HSEsol predicts that orthorhombic ordered HfAl2.5Ga0.5 in C222 (remark: doubtful: it includes the strain energy of another functional's geometry) has an enthalpy of mixing ΔH_mix from the I4/mmm end members HfGa3 and HfAl3 of 2.054 meV atom⁻¹.